DFT results

Ir_Si defect 4.5 Å beneath the Mo/Si-terminated tetragonal MoSi<sub>2</sub>(110) surface; rev-vdW-DF2 (remark: this method missed its lab check on pure metals); Ir_Si defect formation energy with chemical potentials from solid Ir and solid Si: 2.79 eV
t-ZrO<sub>2</sub>:Gd (P42/nmc) with 12.5% Gd on the cation sublattice and 3.12% charge-compensating V_O on the O sublattice, lattice-matched to the polar phase's (001) plane under -2% biaxial strain, own minimum-energy orientation, cation disorder from a single Zr<sub>28</sub>Gd<sub>4</sub>O<sub>62</sub> SQS; r²SCAN+rVV10 (remark: this method missed its lab check); excess energy over the monoclinic thin film: -49.6 meV per formula unit
hexagonal La<sub>2</sub>O<sub>3</sub> (space group P-3m1), N-N pair (NO–NO), charge +2, at a 6-fold site of O and a 4-fold site of O, Cs symmetry, atom: one of the defect's two N, with 1 N and 4 La as neighbours; r²SCAN; maximum eigenvalue of the atom's 3×3 on-site Hessian block (all other atoms frozen): 56.4 eV/Å²; second-largest eigenvalue of the single-atom Hessian (all other atoms frozen): 10.2 eV/Å²; self-force constant along the softest principal axis with the rest of the lattice frozen: 3.87 eV/Å²
amorphous mixed oxide of indium, gallium and zinc in the atomic proportions 3:1:1, In atom (bonded to 5 O at 2.03 to 2.35 Å), sample 8, generated by quenching, no defect introduced; LAK on r²SCAN geometries (remark: such values missed their lab check, which had only other elements; a learned potential made the glass); ¹¹⁵In quadrupolar coupling constant C_Q: 288 MHz